- clean Mo(110) surface versus an a-SiO$_{2}$ surface with 4.1 OH groups per nm², initial uptake of tricarbonyl(trimethylenemethane)ruthenium after the inhibitor pyridine (100 Pa; a full layer wherever it stays), under 10 Pa of precursor: transition-state theory on r2SCAN+rVV10 (no better than guessing on published processes) (remark: this method missed its lab check on sticking probabilities; first steps on ideal surfaces, not a film's selectivity; one patch of a glass that a learned potential made; the reference surface relaxed to a lower form; the slab has a lower form; this approach missed its lab check on selectivity; uptake on Mo(110) may be too high) log10 of the uptake selectivity for Mo(110) over SiO$_{2}$ (ratio of rates) at 150 °C -19.2